DFT results

α-Al2O3, C–F defect pair (C_O–F_O), charge +1, spin 1, about C1 symmetry, nucleus: Al with 4 O at 1.80 to 1.91 Å, 1 F at 1.97 Å and 1 C at 2.09 Å, 2.09 Å from the atom with the most spin by HSE (remark: the ground state is unsure; the isotropic part lacks core polarization) → principal ²⁷Al hyperfine value (smallest in size) 36.9 MHz, principal ²⁷Al hyperfine value (middle in size) 37.2 MHz, principal ²⁷Al hyperfine value (largest in size) 59.0 MHz
AlN (aluminum nitride), C–Y defect pair (C_N–Y_Al), charge 0, spin 1/2, about C3v symmetry, nucleus: Al with 4 N at 1.88 to 1.89 Å, 4.19 Å from the atom with the most spin, mean of 6 alike by HSE (remark: the isotropic part lacks core polarization) → principal ²⁷Al hyperfine value (smallest in size) 0.04 MHz, principal ²⁷Al hyperfine value (middle in size) 0.42 MHz, principal ²⁷Al hyperfine value (largest in size) 1.71 MHz
ordered Hf0.5Zr0.5O2 in #7, Al–Si defect pair (Al_Hf–Si_Hf), polar orthorhombic phase, Hf and Zr in alternate (001) planes, charge 0, spin 1/2, about C1 symmetry, nucleus: Al with 6 O at 1.83 to 2.08 Å, part of the defect, 1.83 Å from the atom with the most spin by HSE (remark: a lower, rearranged state exists; the isotropic part lacks core polarization) → principal ²⁷Al hyperfine value (smallest in size) -27.1 MHz, principal ²⁷Al hyperfine value (middle in size) -31.2 MHz, principal ²⁷Al hyperfine value (largest in size) -31.4 MHz
monoclinic HfO2, Al–Al defect pair (Al_Hf–Al_Hf), charge -1, spin 1/2, about C1 symmetry, nucleus: Al with 6 O at 1.87 to 2.03 Å, part of the defect, 1.92 Å from the atom with the most spin by HSE (remark: this charge is never the stable one; the isotropic part lacks core polarization) → principal ²⁷Al hyperfine value (smallest in size) -18.5 MHz, principal ²⁷Al hyperfine value (middle in size) -21.5 MHz, principal ²⁷Al hyperfine value (largest in size) -21.8 MHz